{"compound": "In2SnPb", "space_group": "I-4m2, No. 119", "system": "[010] axis strained uniaxially by +2%", "method": "PBEsol+D3(BJ)", "remark": "doubtful", "mean Fermi speed [10⁵ m/s]": 9.663}